Computed values

a-InGaZnO4 (cooling rate 3 K/ps), O atom (bonded to 1 In, 1 Ga and 1 Zn; to 1 In, 1 Ga and 2 Zn without the defect; 2.96 Å from the defect) at interstitial H (charge -1; as H on metal; nearest metals Zn at 1.7 Å, In at 2.0 Å, Ga at 2.4 Å, Zn at 3.0 Å and Ga at 3.1 Å) / r²SCAN (remark: not checked against measurements; a learned potential made the glass; usually not the lowest form at this charge; without the cell's charged background, about 0.2 eV higher per unit of positive charge; with the core hole its sign may differ) / O 1s XPS binding energy shift (initial-state approximation) referenced to the mean of all O sites in the defect-free film: -0.11 eV / ΔEB(O 1s, initial state) with respect to the same site in the defect-free cell: -0.39 eV